diffusion of the pair of substitutional Co and a vacancy on Ni sites along the (110) twin boundary in MnP-type NiSi was studied in r²SCAN (remark: not checked against measurements), where its defect segregation energy with respect to bulk NiSi (negative = bound) equals -0.45 eV.